lautite (CuAsS) by PBEsol => N(E) within ~0.4 eV of EF 0.105 states/eV per atom
ordered Ga0.8Al0.2Sb(100) in Imm2, t_film = 4.4 Å by r2SCAN => average nearest-neighbour interatomic distance 2.607 Å, film thickness measured between the outermost atomic centers 2.744 Å, separation of the closest pair of atoms 2.602 Å
ordered In0.25Ga0.25Al0.5As0.5Sb0.5 in Fmm2 by PBEsol => bulk modulus 58 GPa
Mo2 Nb1, slab cut parallel to the (10-10) plane, approx. thickness: 12 Å, orientation: {211} (parent cubic basis), substitution: Ta for outermost Mo by LDA => workfunction 3.6 eV
pyrite-type NiAs2(001), t_film = 8.7 Å by PBE => average nearest-neighbour interatomic distance 2.332 Å, film thickness measured between the outermost atomic centers 6.795 Å, separation of the closest pair of atoms 2.317 Å
AlN in F-43m, neutral N interstitial, 32-atom cell by r2SCAN (remark: doubtful) => largest local spin magnetic moment μ_spin 0.479 μB
O8 Si1 Zr3 in Cmmm, substitutional Sb impurity at the Zr site (Sb_Zr) (site 2 of 2), site fraction 1/6 by r2SCAN => calculated largest eigenvalue gap in the neighborhood of the Fermi level 1.357 eV, calculated energy gap between occupied and unoccupied states 0.000 eV
Cd1 Sn1 Te3 in R3m by PBE => N(E) within ~0.2 eV of EF 0.562 states/eV per atom
NaAg3Li4S4 in P-43m by PBE => isotropic aggregate VP 4.321 km s⁻¹, polycrystalline shear wave velocity 2.141 km s⁻¹, Debye temperature from elastic constants 270.4 K
Ga1 P1(110), t_film = 7.8 Å by LDA => ionization potential (IP) 5.6 eV; vs experimental value: ionisation energy 5.98 eV (single crystal, (110) face, 1x1 surface)
ordered Cd0.5Zn0.5O(11-20) in P3m1, t_film = 5.2 Å by PBE => average nearest-neighbour interatomic distance 1.985 Å, film thickness measured between the outermost atomic centers 3.673 Å, separation of the closest pair of atoms 1.885 Å
N3 Si1 Y1 Zn1 in Cc by PET-OMat-S (machine-learned potential) => V/N 13 Å³ per atom
Ta2 W1(100) in Fmmm, t_film = 9.7 Å by vdW-DF-cx => workfunction 4.1 eV
Si2CGe in P-4m2, neutral C vacancy, 32-atom cell by SCAN => N(E) within ~0.4 eV of EF 0.256 states/eV per atom
S2 Se2 Sn1 Ti1 in P2/m by rev-vdW-DF2 => N(E) within ~0.4 eV of EF 0.335 states/eV per atom
Nb2WCN2 in Amm2, neutral N vacancy (next to 2 Nb and 4 W), 30-atom cell by PBEsol => mean radial displacement of the defect's first coordination shell (positive outward) 0.007 Å, displacement d_max of the most displaced host atom 0.040 Å